DFT results

Ta5Ru6Sb (space group Immm); DFT (r2SCAN); Ta 5d orbital occupancy per atom 3.8; DOS-weighted average of E − EF over occupied Ta 5d states -2.98 eV; Ru 4d orbital occupancy per atom 7.4; DOS-weighted average of E − EF over occupied Ru 4d states -2.94 eV; Sb 5s orbital occupancy per atom 1.4; DOS-weighted average of E − EF over occupied Sb 5s states -11.26 eV
Fe3PtAs4 (space group Pm); DFT (r2SCAN); Fe 3d orbital occupancy per atom 6.7; DOS-weighted average of E − EF over occupied Fe 3d states -2.86 eV; Pt 5d orbital occupancy per atom 8.8; DOS-weighted average of E − EF over occupied Pt 5d states -4.36 eV; As 4s orbital occupancy per atom 1.7; DOS-weighted average of E − EF over occupied As 4s states -11.86 eV